Calculated properties

laurite (ruthenium disulfide) | r2SCAN meta-GGA | VB1–VB2 splitting: 0.00 eV
Ca3Sn2O7 (Cmcm) | r2SCAN meta-GGA | VB1–VB2 splitting: 0.02 eV
PtC4N2H16Cl6 (Immm) | r2SCAN+rVV10 | VB1–VB2 splitting: 0.03 eV
Ba2PN3 (Cmce) | r2SCAN meta-GGA | VB1–VB2 splitting: 0.00 eV
SrMgAsBr (R-3m) | r2SCAN+rVV10 | VB1–VB2 splitting: 0.00 eV
Sr2TeI2 (P-3m1) | r2SCAN+rVV10 | VB1–VB2 splitting: 0.00 eV
PbLu2F8 (C2/m) | r2SCAN meta-GGA | VB1–VB2 splitting: 0.01 eV
NiS2 (R-3m) | r2SCAN+rVV10 | VB1–VB2 splitting: 0.42 eV
Li5BiS4 (Immm) | r2SCAN meta-GGA | VB1–VB2 splitting: 1.11 eV
CsKO (R3m) | r2SCAN+rVV10 | VB1–VB2 splitting: 0.09 eV
Na2LiGaF6 (P21/c) | r2SCAN meta-GGA | VB1–VB2 splitting: 0.00 eV
LaAgOS (lanthanum silver oxysulfide) (P4/nmm) | r2SCAN meta-GGA | VB1–VB2 splitting: 0.00 eV
C6H4CsNO3 (P21/c) | r2SCAN+rVV10 | VB1–VB2 splitting: 0.00 eV
Rb3La2InO6 (C2/m) | r2SCAN meta-GGA | VB1–VB2 splitting: 0.00 eV
C6H6CuN5 (Pmmn) | r2SCAN+rVV10 | VB1–VB2 splitting: 0.00 eV
Ba4As2BrCl (P2/m) | r2SCAN+rVV10 | VB1–VB2 splitting: 0.01 eV
LiAg2Br3 (Cc) | r2SCAN+rVV10 | VB1–VB2 splitting: 0.03 eV
Ca5SnTe6 (C2/m) | r2SCAN+rVV10 | VB1–VB2 splitting: 0.32 eV
BaCa6O(AsO4)4 (R-3m) | r2SCAN meta-GGA | VB1–VB2 splitting: 0.00 eV
ZnSi23 (Pm-3n) | r2SCAN meta-GGA | VB1–VB2 splitting: 0.00 eV
TlIn5S6 (P21/m) | r2SCAN+rVV10 | VB1–VB2 splitting: 0.34 eV
Na4BiSc3S8 (R-3m) | r2SCAN meta-GGA | VB1–VB2 splitting: 0.63 eV
Na2TiCl6 (sodium hexachlorotitanate) (R-3) | r2SCAN+rVV10 | VB1–VB2 splitting: 0.12 eV
Rb3OI (P63/mmc) | r2SCAN+rVV10 | VB1–VB2 splitting: 0.00 eV